r²SCAN gives a H interstitial defect neighboring a Sc-on-Al substitution in aluminum nitride (AlN) (charge -1, Cs symmetry, local vibrational mode: the 2nd highest of 3) a mode kinetic energy fraction on the defect H of 0.97 and a vibration angle of the defect's H atom with respect to the c-axis of 90 °.
scalar-relativistic MP2 gives a pair of neutral Al and S atoms in vacuum (lowest-energy electronic solution found, head-on encounter, energy as E_CM) (remark: not checked against measurements) a minimum approach distance at an energy of 1 eV of 1.548 Å, a minimum approach distance at an energy of 3 eV of 1.493 Å, a minimum approach distance at an energy of 10 eV of 1.360 Å, a minimum approach distance at an energy of 30 eV of 1.154 Å, a minimum approach distance at an energy of 100 eV of 0.850 Å and a minimum approach distance at an energy of 300 eV of 0.612 Å.
optB88-vdW//r2SCAN+rVV10 gives the reaction Hf(NO3)4 → HfN4O12* (with its ring open) at a full inhibitor layer of butanethiol (bound by BuSH → C4H9S* + ½ H2; 6.1 per nm²), less one molecule per cell, on bare Cu(111) (1.48 nm² cell) (remark: not checked against measurements; the inhibitors move aside, over an unknown barrier) an E(adsorbed products) − E(separated reactants) of -0.83 eV.
LDA predicts that zinc blende ZnO doped with Sc on 4.17% of cation sites, charge-compensated by cation vacancies on 2.08% of cation sites (unstressed, disorder represented by a single Zn₄₅Sc₂O₄₈ quasirandom cell) has an a-axis lattice parameter of 4.502 Å.
transition-state theory on optB88-vdW//r2SCAN+rVV10 (no better than guessing on published processes) gives the initial uptake of MoO2Cl2 after the inhibitor butylphosphonic acid (100 Pa; a full layer wherever it stays) on clean (110) surface of molybdenum in comparison with amorphous TiO₂ bearing 4.1 OH per square nanometer (precursor pressure at the surface 10 Pa) (remark: r2SCAN+rVV10 missed its lab check on sticking probabilities; first steps on ideal surfaces, not a film's selectivity; one patch of a glass that a learned potential made; this approach missed its lab check on selectivity) a lg of the substrate-to-substrate uptake rate ratio, Mo(110) divided by TiO₂, T = 250 °C of -22.5.
DD-PBE0 gives O interstitial in 2:1:2 (In:Ga:Zn) amorphous In-Ga-Zn oxide (at a site where it rests at charge 0 as a peroxide ion, with O bonded to Ga at 2.12 Å, In at 2.23 Å, and O bonded to Ga at 1.94 Å, Zn at 1.97 Å) (remark: a learned potential made the glass; not checked against measurements, and a related check on crystals missed; one site in one model) a (0/2-) level's depth below the conduction band minimum of 1.04 eV and a (0/2-) level relative to the valence band maximum of 2.18 eV.
r2SCAN ΔSCF on r2SCAN+rVV10 geometries predicts that a Zr atom (in C6H18N3Zr; bonded to 3 N, and to 3 O of the surface) of reacted ZrCp(NMe2)3 (split into C6H18N3Zr (on Al and O) and C5H5 (on Al)) on pristine α-Al₂O₃(0001) (surface coverage 0.73 nm⁻²) (remark: its lab check passed, but had no case like this; its calibration, in a metal, may not carry over; other products may be lower; less sure, as electrons probably drifted into a level that the hole pulls down; less sure for a transition metal in a compound) has an E_B(Zr 3d5/2) (adsorbate-free surface E_vac = 0, calibrated to one experimental line) of 186.77 eV.
TASK on r2SCAN geometries gives the intrinsic stacking fault on (111) in InP (space group F-43m) (repeated every 48 Å) (remark: not checked against measurements; a shift away from the gap comes only from the repetition) a computed narrowing of the energy gap E_g of -0.006 eV, a valence-band offset relative to the perfect crystal (positive when the edge is higher) of 0.008 eV and an E_CBM − E_CBM(perfect crystal) of 0.014 eV.
LAK on r2SCAN geometries gives an O atom (bonded to 1 In and 2 Ga at 1.82 to 2.14 Å) (the lower in coupling of 2 such) in amorphous In-Ga-Zn oxide (In:Ga:Zn = 1:3:2) (defect-free, quenched sample 4) (remark: such values missed their lab check; a learned potential made the glass; the sign means little, as η is near 1) a ¹⁷O QCC (C_Q) of -3.71 MHz.
HSE06 + one-dimensional multiphonon theory gives a vacancy on the N sublattice neighboring an In-on-Ga substitution in gallium nitride (GaN) (total magnetic moment 0 μB for q = +3 and 1 μB for q = +2) (remark: the repulsion is overstated; depends on where the coupling is taken; such values missed their lab check badly, and real capture can be far faster) a hole capture cross-section σ_p at 300 K via direct multiphonon emission, defect charge q = +2 before capture of 2.6e-23 cm², a hole capture cross-section σ_p at 450 K via direct multiphonon emission, defect charge q = +2 before capture of 6.3e-22 cm², a direct multiphonon hole capture coefficient at 300 K for the defect in charge state +2 of 2.6e-16 cm³/s and a local Arrhenius activation energy of the cross-section for capturing a hole at charge +2, near 300 K of 0.24 eV.
r²SCAN predicts that a stack of monoclinic HfO2(010) between TiN(001) electrodes with 7.5 more O per nm² (remark: one small model of the interface) has an areal density of electrons transferred to the electrode (Bader) of -8.27 per nm².
RPBE on r2SCAN geometries gives an B atom dissolved interstitially in amorphous WN (initially placed in the largest voids and relaxed, averaged over sites) (remark: not checked against measurements; a learned potential made the glass; the glass settled further at some sites) an E_sol (ref. bulk B) of 0.26 eV.
DD-PBE0 predicts that self-trapped holes (a peroxide at charge +2) in amorphous In-Ga oxide (In:Ga = 2:1) (on atoms within a few Å of an O site at the top of the valence band, originally bonded to Ga at 1.94 Å, In at 2.14 Å, In at 2.14 Å, Fermi level at the conduction band minimum, against the perfect film) (remark: a learned potential made the glass; not checked against measurements, and a related check on crystals missed; a single hole may be bound too weakly; one site in one model) has a formation energy at charge +1 of 1.99 eV.
r²SCAN predicts that an O atom (bonded to 4 In at 2.13 to 2.34 Å) in glassy In₂O₃ (quenched structure 1, no defects) (remark: such values missed their lab check; a learned potential made the glass) has a ¹⁷O QCC (C_Q) of -2.07 MHz and a quadrupolar asymmetry of 0.82.
ωB97M-V/SMD//B3LYP-D4 gives HF attack on a Si(CH₃)₂(NH₂)-NHSiH₃ cluster representing SiCN with Si–N bond rupture in aqueous medium (extra explicit waters: 3, etchant: 1 M, mechanism: associative) (remark: this method missed its lab check) a relative Gibbs energy of the pre-reactive complex (25 °C, separated reactants as zero) of -8.2 kJ mol⁻¹, a G(TS1) − G(separated reactants) for Si–F formation at 25 °C of 7.3 kJ mol⁻¹, a Gibbs energy change from the separated reactants to the first intermediate (adduct) at 25 °C of -28.0 kJ mol⁻¹, a Gibbs free energy of the second intermediate (adduct) relative to the separated reactants at 25 °C of 27.8 kJ mol⁻¹, a TS3 free energy vs. free reactants (H transfer with Si-N bond rupture, 25 °C) of 30.8 kJ mol⁻¹ and a G_rel of the product complex (25 °C, reference: infinitely separated reactants) of -60.3 kJ mol⁻¹.
HSE predicts that host O atom near the interface of a-HfO₂ on a-In₂O₃ (0.7 Å into the amorphous HfO2 from interface 2, total charge +1, reaction: O-H → H on another O, sought towards the channel's middle) (remark: one path at one site in one model; not checked against measurements) has an E_a,fwd of 0.82 eV, an activation energy for the reverse reaction, E_a,r of 1.08 eV and a reaction energy, ΔE of -0.26 eV.
GGA-PBEsol predicts that polar orthorhombic (space group No. 29, Pca2_1) ZrO₂ containing Mo on 12.5% of cation sites and compensating cation-site vacancies on 6.25% of cation sites (at zero stress, single quasirandom Zr₂₆Mo₄O₆₄ supercell without domain walls, tensor axes: 1 long axis, 3 along P (P = 0 in fluorite)) (remark: not checked against measurements; uncertain, as one strain is very soft) has a piezoelectric strain constant d31 of -9.8 pm/V, a piezoelectric strain constant d32 of -4.4 pm/V, a piezoelectric strain constant d15 of -10.0 pm/V and a piezoelectric strain constant d24 of 14.9 pm/V.
RPBE on r2SCAN geometries gives Cr on Al's site at the top of the slip by 1/6[11-2] on (111) in Al (space group Fm-3m) (remark: not checked against measurements) a ΔE_seg (site adjacent to the fault plane, nearest position, negative = segregation favored) of 0.134 eV and a segregation energy at the lowest-energy site near the fault (negative = bound) of -0.002 eV.
r2SCAN+rVV10 gives a slab model of the orthorhombic Pca21 ZrO₂ (010) surface (free-standing, 6 cation layers) (polar axis [001], F-substituted surfaces, 1 O per 27 Å² on each face exchanged for 2 F apiece) (remark: not checked against measurements) an average bond length d of surface F atoms with 1 cation neighbor of 1.92 Å, an average Bader charge of surface F bonded to 1 cation of -0.69 e, a mean d(M–F_2c) at the surface of 2.12 Å, an average net atomic charge (Bader) of surface fluorine with 2 cation neighbors of -0.75 e, a mean d(M–O_2c) at the surface of 1.97 Å and an average net atomic charge (Bader) of surface oxygen with 2 cation neighbors of -1.19 e.
transition-state theory on PBE0-D3(BJ) with Lindemann falloff gives the gas-phase reaction SiCl3OCH(CH2N(CH3)2)(CH3) → CH3CHCHN(CH3)CH3 + SiCl3OH (remark: the same calculation in ωB97M-V missed its lab check on main-group rates) a log10(k_uni/s⁻¹) at 300 °C, 100 Pa N₂ buffer gas of -6.1.
RPBE on rescaled PBEsol geometries gives a free-standing 1 nm thick (111) film of Co (space group Fm-3m) (5 atomic layers) (remark: a lower magnetic state may have been missed) a N(E_F) of 1.56 states/(eV atom).
PBE0-D3(BJ)//ωB97X-D3(BJ) predicts that gaseous TiCl(OMe)2 (name: chlorodimethoxotitanium) (remark: not checked against measurements; a ground state's spin is unsure) has an adiabatic electron affinity of 0.58 eV and a vertical detachment energy (VDE) of the anion of 1.05 eV.
RPBE//rev-vdW-DF2 gives the reaction H2O* + O* → 2 OH* on Mo(111) (remark: not checked against measurements) a reaction energy with each species adsorbed separately of -0.54 eV.
r2SCAN-D4//ωB97X-D3(BJ) predicts that the gas-phase ion-pair formation e⁻ + BH(PH3) → BH⁻ + PH3⁺ + e⁻ (remark: not checked against measurements) has a thermodynamic energy threshold E_thr at 0 K of 10.76 eV.